First-principles data

r²SCAN+rVV10 gives the etch step (*Si)(*SiF)SiF2 + H(g) → (*SiF)SiHF2 + *Si• (H• breaking the Si-Si back bond; once the site has reacted with 1 F2) on fluorine-terminated silicon (110) with one Si-F bond per top-layer atom (cell area 1.25 nm²) a change in the cell's outward dipole (after the step, with any gaseous product gone, from the surface before the step) of 0.09 e Å.
HSE06 ΔSCF on r²SCAN geometries gives a gold-for-gallium substitution (AuGa) in gallium(III) arsenide (charge -2, atom: Ga with 4 As at 2.41 to 2.47 Å, 4.0 Å from the defect) (remark: such values missed their lab check, which had only other elements; one k-point can split like atoms by about 0.3 eV) a core-level Ga 2p binding-energy shift (relative to the perfect crystal) of -0.59 eV.
r2SCAN predicts that an In atom (with a share of the trapped electrons; neighbours O at 2.12, 2.18, 2.25 and 2.41 Å; nearest metal In at 2.84 Å; 1.97 Å from the defect) at an O vacancy with one H 2.5 Å away (charge -1; as H on metal; the missing O was bonded to 4 In; the metals nearest to the vacant site are In at 1.9 Å, In at 2.0 Å, In at 2.5 Å, In at 2.7 Å and Ga at 3.6 Å) in a-InGaZnO4 (low density, 5.53 g/cc) (remark: not checked against measurements; a learned potential made the glass; metals trap two of the electrons, and in HSE06 such forms are almost never as stable as charge +1; includes a lasting rearrangement of the glass; without the cell's charged background, about 0.2 eV higher per unit of positive charge; with the core hole its sign may differ) has an initial-state In 1s binding-energy shift (relative to its element's mean in the defect-free film) of 0.18 eV and an initial-state In 1s binding-energy shift (relative to the same atom without the defect) of -0.04 eV.
r2SCAN gives (001) cleavage of silicon dioxide [P41212, no. 92] (α-cristobalite structure, cut between atomic planes 0.79 Å apart, with O outermost on both sides) a rigid separation energy (at a rigid opening of 1.4 Å) of 4.990 J/m², a rigid separation energy (at a rigid opening of 1.9 Å) of 5.636 J/m², a rigid separation energy (at a rigid opening of 2.6 Å) of 5.944 J/m², a rigid separation energy (at a rigid opening of 3.6 Å) of 6.051 J/m² and a rigid separation energy (rigidly separated, far apart) of 6.081 J/m².